{"compound": "tetragonal ZrTa2N (100) surface", "space_group": "P4/nmm, No. 129", "system": "6.6 Å film", "method": "HSE06", "near-Fermi-level density of states (DOS, window half-width ≈ 0.2 eV) [states/eV per atom]": 0.559}
{"compound": "BaY3Ru", "space_group": "Pmma", "method": "BLYP", "near-Fermi-level density of states (DOS, window half-width ≈ 0.2 eV) [states/eV per atom]": 0.937}